When InRh4S8 [#216] is calculated with r2SCAN meta-GGA, the formation energy from the elements is -0.59 eV/atom.
When TiIr4Zn2Sn [#123] is calculated with r2SCAN meta-GGA, the formation energy from the elements is -0.48 eV/atom.
When La2Pd3Ag [Pnma] is calculated with r2SCAN meta-GGA, the formation energy from the elements is -0.71 eV/atom.
When Nb5Ge3C [P63/mcm] is calculated with r2SCAN meta-GGA, the formation energy from the elements is -0.61 eV/atom.
We ran r2SCAN meta-GGA on Sc4Ta2Ge3C3 [#15] and found that its formation energy from the elements is -0.80 eV/atom.
When WNi5Zn4 [#123] is calculated with r2SCAN meta-GGA, the formation energy from the elements is -0.19 eV/atom.
We ran r2SCAN meta-GGA on Ba8SrAg2 [#12] and found that its formation energy from the elements is -0.04 eV/atom.
When Cu3(SeO3)2Cl2 [#2] is calculated with r2SCAN meta-GGA, the formation energy from the elements is -0.78 eV/atom.